Q: What does hybrid DFT (HSE06) give for the point defect Ta_{i} in zincblende GaAs (charge +1, spin 1, about C3v symmetry, nucleus: As with 4 Ga at 2.38 to 2.46 Å, 5.08 Å from the atom with the most spin, mean of 3 alike) (remark: the isotropic part lacks core polarization; in a test radical the isotropic part was over 25% off the all-electron value)?
A: The principal HFCC A(⁷⁵As), smallest in magnitude is 21.6 MHz, the ⁷⁵As hyperfine principal component A2 (ordered by magnitude) is 21.6 MHz and the largest-magnitude principal value of the ⁷⁵As hyperfine tensor is 25.1 MHz.